Calculated properties

TiCu2Al [Fm-3m] was studied in HISS, where its elastic constant C44 equals 111.3 GPa, its ν_H equals 0.295, its polycrystalline longitudinal sound velocity equals 6.195 km/s, its polycrystalline transverse sound velocity equals 3.341 km/s and its Debye temperature from elastic constants equals 467.4 K.

Within PET-OMat-S (machine-learned potential), tetragonal IrNi2Sn [No. 123] is found to have an elastic constant C44 of 102.5 GPa, a ν_H of 0.317, a polycrystalline longitudinal sound velocity of 4.812 km/s, a polycrystalline transverse sound velocity of 2.491 km/s and a Debye temperature from elastic constants of 344.6 K.